Computed values

B7NP6 in I-4m2 by DFT-LDA -> calculated smallest direct gap 0.473 eV
lithium indium oxide in P3m1, in the LiTlO2 lattice by B1WC -> calculated smallest direct gap 3.408 eV
LiLa2C3O9F in P-6m2 by hybrid DFT (HSE06) -> calculated smallest direct gap 5.886 eV
In5AlP4As2 in P3m1 by hybrid DFT (HSE06) -> calculated smallest direct gap 1.251 eV
HZO in I-4m2, at a pressure of 2.5 GPa by DD-r2SCANH -> calculated smallest direct gap 6.982 eV
Ga3AlB3N7 in R3m, at a pressure of 8 GPa by optB88-vdW -> calculated smallest direct gap 3.702 eV
Al6P3AsSb2 in P3m1, -0.5% strain applied along the [0001] axis by hybrid DFT (HSE06) -> calculated smallest direct gap 0.769 eV
NaBi2TaO6 in R3, -3% biaxial strain in the (10-10) plane by DFT (r2SCAN) -> calculated smallest direct gap 3.496 eV
potassium lanthanum fluoride in P4/mmm by hybrid DFT (HSE06) -> calculated smallest direct gap 9.405 eV
MgCdZnSe3 in P63mc by N12-SX -> calculated smallest direct gap 2.168 eV
SNF in P-42_1c, at a pressure of 2 GPa by HSE06+D3(BJ) -> calculated smallest direct gap 5.207 eV
chalcopyrite zinc tin arsenide, uniaxial [001] strain of -2.4%, laterally clamped by hybrid DFT (HSE06) -> calculated smallest direct gap 0.717 eV, energy relative to the unstrained cell 4.360 meV/atom, uniaxial stress, positive in tension -2.322 GPa [lab value: unstrained ZnSnAs2 (I-42d): band gap = 0.7 eV]
magnesium cadmium mercury sulfide (MgCd2HgS4) in Pm, -1.2% strain applied along the [001] axis by hybrid DFT (HSE06) -> calculated smallest direct gap 2.139 eV